First-principles data

At the DFT (PBEsol) level, the (110) surface of TiPdZn2 in P4/mmm (6.4 Å film) shows a surface energy of 1.61 J m⁻².

According to DFT (PBEsol), the (10-10) surface of AlInO3 in P63/mmc (11.3 Å film) has an IP of 5.63 eV.